Compound & Space group & Method & Remark & Energy relative to the Ibam phase [meV/atom] \\
\hline
cubic BeCl$_{2}$ & No. 225 & PBE+D3 & - & 1092 \\
cubic SiS$_{2}$ & No. 205 & PET-OMAD-S (machine-learned potential) & doubtful: it includes the strain energy of another functional's geometry & 378.8 \\